At the r2SCAN+rVV10 level, the reaction Al-N + H2 → Al-H + H-N of one molecule with one Al-N bond in non-crystalline Al3O3N (FS, typical bond of 1.85 Å, Al bonded to 2 O and 2 N, leaving N to 4 Al at 85°, 107° and 125° to it) (remark: a learned potential made the glass; other bonds change too; the attacked bond doesn't fully break) shows an internuclear distance r between the attacked aluminum and the leaving nitrogen of 1.92 angstrom, a separation between the Al under attack and the incoming molecule's attacking H of 1.92 angstrom, a H–H separation between the attacking and transferring atoms of the molecule of 2.94 angstrom and a distance between the leaving N and the transferred H of 1.04 angstrom.